First-principles data

Within r²SCAN, ScAl₇O₁₂ in Pc is found to have a G of 140 GPa and a Young's modulus (Y) of 351 GPa.
MgAg₃ in I4/mmm was studied in r²SCAN, where its G equals 30 GPa and its Young's modulus (Y) equals 81 GPa.